Computed values

1. CaSF [C2/m]: DFT (PBEsol) shear modulus (Hill average) 18.03 GPa, Young's modulus (Hill average) 48.49 GPa, Poisson's ratio (Hill average) 0.344, longitudinal speed of sound in a polycrystal 5.236 km/s, transverse speed of sound in a polycrystal 2.551 km/s
2. AuCu4Ni2 intermetallic [P-1]: EAM (force field) (remark: without LO-TO splitting) highest zone-center phonon 244 cm-1
3. barium lanthanum indium oxide Ba3La3InO9 [R3]: SevenNet-l3i5 (machine-learned potential) volume 19.2 Å³/atom
4. Hg6TeS3Se2, sheet, +1.6% in-plane biaxial strain: DFT-LDA calculated band gap 0.40 eV